DFT results

r²SCAN gives a nitrogen–vacancy defect pair (N$_{\mathrm{O}}$–V$_{\mathrm{O}}$) in hafnon (HfSiO$_{4}$) (in the q = +3 charge state) (remark: such values missed their lab check, which had only other elements; the frozen core may make Hf's shifts 10 to 20% too large) an initial-state ΔBE(Hf 4f) vs. defect-free crystal (single atom at r = 2.0 Å from defect center) of 0.88 eV and an initial-state ΔBE(Hf 4f) vs. defect-free crystal (single atom at r = 2.1 Å from defect center) of 1.03 eV.

optB88-vdW//rev-vdW-DF2 gives I adsorbed on the Si-terminated (112) surface of tetragonal MoSi$_{2}$ with 6.5 preadsorbed Br atoms per nm² (slab area 1.24 × 10⁻¹⁴ cm² per cell) (remark: the same calculation in rev-vdW-DF2 missed its lab check on clean surfaces; the surface itself rearranges; the layer has a lower arrangement that the search missed) an adsorption energy E$_{ads}$ (negative = bound) of -2.31 eV and a change in adsorption energy relative to the clean surface (positive = weaker binding) of 0.42 eV.

HSE gives interstitial Ta in zinc-blende GaAs (space group F-43m) (charge +1, spin 1, about C3v symmetry, nucleus: Ta with 4 Ga at 2.52 to 2.70 Å and 6 As at 2.83 to 2.89 Å, part of the defect and with the most spin) (remark: transition-metal guests' couplings missed their lab check; much of the isotropic part may be the PAW potential's error; the PAW potential made test molecules' isotropic parts too large; the orbital term is left out, and may be large; the isotropic part lacks core polarization; in a test radical the isotropic part was over 25% off the all-electron value) a tantalum-181 hyperfine A-tensor principal value closest to zero of -143 MHz, a principal ¹⁸¹Ta HFCC (second largest in magnitude) of -143 MHz and a ¹⁸¹Ta A-tensor principal component with the largest absolute value of -194 MHz.

PBEsol on HSE06 geometries gives a chlorine–germanium defect pair (Cl$_{\mathrm{O}}$–Ge$_{\mathrm{Al}}$) in α-Al$_{2}$O$_{3}$ (space group R-3c) (charge +1, spin 1/2, about C1 symmetry, nucleus: O with 1 Ge at 1.83 Å and 3 Al at 1.85 to 2.02 Å, 1.83 Å from the atom with the most spin) (remark: this charge is never the stable one) an a$_{iso}$(¹⁷O) of -101 MHz, an axial component of the ¹⁷O hyperfine tensor, (A∥ − A$_{iso}$)/2 of -18.3 MHz and an atomic spin population (Voronoi partitioning) of 0.108 electrons.

r²SCAN gives the Σ7(321)[-111] symmetric tilt GB of CsCl-type RuAl with Mn replacing Ru (boundary loaded with 1.0 solute atoms per nm²) a shortest Mn-Al contact of 2.51 Å, a shortest Mn-Ru contact of 2.63 Å, a q$_{Bader}$(Mn solute) of -0.18 e, a dilation normal to the GB plane relative to the clean GB of 0.00 Å and a manganese solute magnetic moment of 3.35 μB.

ωB97M-V/SMD//B3LYP-D4 predicts that the aqueous cleavage of the Si-Si bond of SiH2-Si on an edge of a ten-atom cage cut from silicon and capped with H, as on a (100) face (a cluster model of silicon) by F⁻ with NH4⁺ (3 further explicit waters, etchant at 1 mol/L, its parts already together, associative path) (remark: this method missed its lab check) has a G(reactant complex) − G(separated reactants) at 25 °C of 27.6 kJ/mol, an activation free energy from the separated reactants to the first transition state (Si–F bond formation) at 25 °C of 54.6 kJ/mol, a Gibbs free energy of the first intermediate (adduct) relative to the separated reactants at 25 °C of 49.1 kJ/mol, a ΔG(TS2, Si–Si cleavage) vs. separated reactants at 25 °C of 87.6 kJ/mol, a G$_{rel}$ of intermediate 2 after bond scission and attachment of a new group to the center (25 °C, reference: separated reactants) of 70.2 kJ/mol and a ΔG‡ of TS3 for Si–O formation with H transfer at 25 °C, measured from the separated reactants of 96.6 kJ/mol.

HSE gives an N atom (bonded to 1 N at 1.64 Å, 2 Si at 1.78 to 1.82 Å and 1 Ga at 2.06 Å; 2.7 Å from the defect's centre; 1.3 Å into the amorphous Si3N4 from the interface at the Ga face (0001) of GaN) at an N dangling bond (backed by two Si and one Ga) (charge +1; 1.3 Å into the amorphous Si3N4 from the interface at the Ga face (0001) of GaN) in a stack of GaN/Si$_{3}$N$_{4}$ heterostructure formed on the polar surfaces of GaN (remark: one small model of the interface; includes a wider rearrangement of the stack) a net charge on N from ground-state IAO population analysis of -0.71 e.

HSE gives S on N's site next to Sc on Al's site in wurtzite AlN (space group P63mc) (charge 0, spin 1/2, about Cs symmetry, nucleus: Al with 4 N at 1.84 to 1.91 Å, 3.1 Å from the atom with the most spin, mean of 2 alike) (remark: the sign means little, as η is near 1) a ²⁷Al C$_{Q}$ of -3.90 MHz and a η$_{EFG}$ of 0.97.

transition-state theory on r²SCAN+rVV10 gives the reaction Ti(NMe2)3* → Ti(NMe2)2* + NMe2* (further dissociation; following Ti(NMe2)4 → Ti(NMe2)3* + NMe2*; the grafted Ti is bonded to one Ge of the surface) on bare Ge(100), with buckled dimers (p(2×2)) (1.28 nm² cell) (remark: not checked against measurements; the reference surface isn't in its lowest form) a log10[k(100 °C)/s⁻¹] of -27.6, a log10[k(200 °C)/s⁻¹] of -19.0, a log10[k(300 °C)/s⁻¹] of -13.4 and a log10[k(400 °C)/s⁻¹] of -9.5.

r²SCAN+rVV10 gives the ligand transfer F* + AlCl(CH3)2 → Cl* + AlF(CH3)2, which hands Cl to a top Sc atom (originally bonded to 5 F; already with 2 Cl in place of as many F) on fivefold site of ScF$_{3}$(100) (periodic surface cell, 1.62 nm² in area) a zero-point energy change upon adsorption prior to reaction of 0.07 eV.

HSE06 on r²SCAN geometries predicts that an O atom (bonded to 4 Zn; 3.17 Å from the defect) at an O vacancy holding one H (charge +1; as H on metal; the missing O was bonded to 1 In and 3 Zn; nearest metals Zn at 1.8 Å, In at 2.1 Å, Zn at 2.5 Å, Zn at 2.6 Å and Zn at 2.9 Å) in amorphous indium zinc oxide with an atomic In:Zn ratio of 1:3 (remark: such values missed their lab check; a learned potential made the glass) has an electric quadrupole coupling constant C_Q of the O-17 nucleus of -2.04 MHz.

HSE gives near-interface O interstitial in SiO$_{2}$/Si(111) (0.7 Å into the Si from interface 1, bonded to 2 Si when charged 0 and to 2 Si when charged -2, Fermi level set to the Si valence-band maximum, relative to O$_{2}$ molecules) (remark: one site in one model; its rebonding leaves an atom further out short of a bond; not checked against measurements) a defect formation energy in charge state -1 of 0.13 eV and a defect formation energy in charge state -2 of 1.47 eV.

r²SCAN predicts that an O atom (bonded to 2 Ga and 2 Zn; 3.83 Å from the defect) at an O vacancy (charge +2; the missing O was bonded to 1 Ga and 2 Zn; nearest metals Zn at 1.7 Å, Ga at 2.6 Å, Zn at 3.1 Å, Zn at 3.2 Å and Ga at 3.3 Å) in amorphous gallium zinc oxide with an atomic Ga:Zn ratio of 1:2 (remark: such values missed their lab check; a learned potential made the glass) has an electric quadrupole coupling constant C_Q of the O-17 nucleus of -3.94 MHz and a quadrupolar asymmetry of 0.84.

r²SCAN+rVV10 predicts that a Rh monomer on Mg(0001) (remark: this method missed its lab check on metal adatoms) has an E$_{ads}$ (vs. isolated atom, negative = bound) of -4.187 eV.

r²SCAN on r²SCAN+rVV10 geometries predicts that one triplet O2 molecule in amorphous Hf2Si2O5N2 (at one cell's bottleneck, centred 1.77 Å from the nearest atom of the undisturbed glass, closest contact O to O 2.32 Å) (remark: not checked against measurements; a learned potential made the glass; bonds of the glass change; the search can miss sites where the gas takes an electron or reacts; for the intact gas, which may also react with the glass; what the saddle joins is unconfirmed; the top is approximate, as no saddle converged) has a permeation energy barrier ΔE$_{perm}$ (top of the easiest pathway through the glass, with the free gas as zero) of 2.97 eV and a bottleneck energy of the easiest diffusion path through the glass, relative to the most stable site of 2.76 eV.

r²SCAN+rVV10//rev-vdW-DF2 predicts that the surface reaction PtF$_{6}$* + Si* ⟶ PtF$_{5}$* + SiF* on the Pt(111) slab (remark: this method puts whole depositions too far uphill) has a reaction energy E$_{rxn}$, non-interacting separate adsorbates of -2.93 eV.